| formula | symmetry | system | functional | result |
|---|---|---|---|---|
| Ag2AlTe3 | Cc, No. 9 | - | LDA | electronic density of states near the Fermi level (within about 0.4 eV) 0.492 states/eV per atom |
| As2Mg2Sr (10-11) | P-3m1, No. 164 | film thickness 13.5 Å | LDA | computed band-gap energy 1.49 eV |
| As2BiLuSbY3 | Pm, No. 6 | - | r2SCAN | enthalpy of formation -1.49 eV/atom |
| Ba7O16PbSi4 | Pm, No. 6 | - | MACE-MPA-0 (machine-learned potential) | max. Γ phonon freq. (computed cell) 894.8 cm⁻¹; mixing energy relative to Ba2SiO4 and Pb2SiO4 in the Pnma structure 2.732 meV per atom |
| TeSe2 | R-3m | sheet, 3 layers | HSE06+D3 | computed band-gap energy 0.66 eV |
| Cd5HgMgTe7 | P1, No. 1 | Mg(Cd) (q = 0) center (site 2 of 5), calculated in a cell of 28 atoms | GW (G0W0@r²SCAN) | computed largest energy gap near the Fermi level 1.612 eV; computed energy separation between the highest filled and lowest empty states 1.612 eV |
| Fe9HfZr2 | R-3m, No. 166 | - | PBEsol | enthalpy of formation -0.24 eV/atom |
| Sn3Yb | - | (111)-oriented slab, thickness ≈ 11 Å, Pb substituted for the outermost Sn | MVS | electronic density of states near the Fermi level (within about 0.2 eV) 0.404 states/eV per atom |
| ordered In0.8Ga0.2P0.4As0.6 (1 0 0) | C2, No. 5 | film thickness 14.0 Å | HSE06 | conduction band minimum below the vacuum level 3.37 eV |
| Mo3NbSe4Te4 | P3m1, No. 156 | vanadium replacing Mo (next to 6 Se), substitution level 1/9 | vdW-DF-cx | electronic density of states near the Fermi level (within about 0.4 eV) 0.442 states/eV per atom |
| PtS3TeTi | Cm, No. 8 | - | r²SCAN+D3(BJ) | length of lattice vector a 12.94 Å; unit-cell edge length b 3.554 Å; unit-cell parameter c 5.998 Å; mass density 6.216 g/cm^3; ⟨d_NN⟩ 2.403 Å; average bond length from Te to its 3 closest atoms 2.704 Å |
| CCr3N | Cmcm, No. 63 | O(N) center, substitution level 1/6 | r2SCAN | electronic density of states near the Fermi level (within about 0.4 eV) 0.727 states/eV per atom |
| SrSiO3 | Pm-3m | neutral F interstitial, 40-atom cell | HSE06 | computed largest energy gap near the Fermi level 3.402 eV; computed energy separation between the highest filled and lowest empty states 3.402 eV; total spin moment per cell 1 μ_B; largest local magnetic moment (spin contribution) 0.450 μ_B |
| NbMo3S3Se5 | Cm | Te substituting for Se (site 3 of 5), 1 in 10 | mBEEF | electronic density of states near the Fermi level (within about 0.4 eV) 0.337 states/eV per atom |
| sodium ferrite (NaFeO2) | Pc, No. 7 | Cl(O) center (site 2 of 2), substitution level 1/16 | r2SCAN | ΔE_sub 1.90 eV |
| KMg3ZnBi3 | R3m | - | PET-OMat-S (machine-learned potential) | enthalpy of formation -0.21 eV/atom |